First-principles data

| compound | system | theory | minimum intra-cluster Mn-Mn bond length [angstrom] | shortest bond length to surface Pt [angstrom] | cluster charge by Bader (QTAIM) partitioning [e] | total Hirshfeld spin moment of the cluster [Bohr magnetons] | cluster–support adhesion energy, E_adh (gas-phase cluster fixed in the adsorbed geometry as reference, positive for binding) [eV] |
|---|---|---|---|---|---|---|---|
| Mn_6 cluster adsorbed on Pt(111) | energetically preferred flat adsorption geometry | r²SCAN+rVV10 | 2.84 | 2.49 | 3.79 | 0.2 | 19.19 |